| compound | space group | case | theory | remark | result |
|---|---|---|---|---|---|
| orthorhombic Ga3InN2As2 | Cmm2, orthorhombic | Si_In, 1 in 4 | LDA | - | DOS near EF (about ±0.4 eV) 0.113 states/eV per atom |
| Hf2RhNiCu2Al2 | P-4m2 | Pd substituting for Rh, 1 in 4 | HSE06 | - | DOS near EF (about ±0.4 eV) 0.377 states/eV per atom |
| tetragonal Ir2CoNi intermetallic | I4/mmm, tetragonal | - | r2SCAN | - | DOS near EF (about ±0.4 eV) 1.011 states/eV per atom; spin polarisation near the Fermi level 9.18 %; largest on-site spin moment 2.156 Bohr magnetons |
| tetragonal titanium rhodium silicide (Ti2RhSi2) | P4/mbm, tetragonal | - | r2SCAN+SOC | - | DOS near EF (about ±0.4 eV) 0.501 states/eV per atom |
| trigonal TiNbMo intermetallic | P3m1, trigonal | - | HSE06 | - | DOS near EF (about ±0.4 eV) 0.845 states/eV per atom |
| VMo2TaS8 | Pmm2 | neutral Mo vacancy (site 2 of 2), 24-atom cell | PBEsol | doubtful: the cell, or its vacuum, may be too small for this result | DOS near EF (about ±0.4 eV) 0.398 states/eV per atom |
| tetragonal MnFePt4Ga2 intermetallic | P4/mmm, tetragonal | - | r2SCAN+rVV10 | - | DOS near EF (about ±0.4 eV) 0.404 states/eV per atom; spin polarisation near the Fermi level -44.45 %; largest on-site spin moment 4.037 Bohr magnetons |
| Ag3AsO4 | P-43n | Zn substituting for As, 1 in 4 | r2SCAN+rVV10 | - | DOS near EF (about ±0.4 eV) 0.468 states/eV per atom |
| tetragonal W3Mo4 intermetallic | I4/mmm, tetragonal | Va_Mo (q = 0) (site 1 of 2), 35-atom cell | MS-PBEl | - | DOS near EF (about ±0.4 eV) 0.556 states/eV per atom |
| trigonal tantalum niobium tungsten carbide (Ta3Nb3W2C4) | P3m1, trigonal | Pb_Ta (site 2 of 3), 1 in 12 | SCAN+rVV10 | - | DOS near EF (about ±0.4 eV) 0.356 states/eV per atom |
| rhombohedral Au6Zn8Ga intermetallic | R-3, rhombohedral | - | r2SCAN+SOC | - | DOS near EF (about ±0.4 eV) 0.249 states/eV per atom |
| Zn8S3O2SeTe2 | Pmm2 | - | WC | - | DOS near EF (about ±0.4 eV) 0.119 states/eV per atom |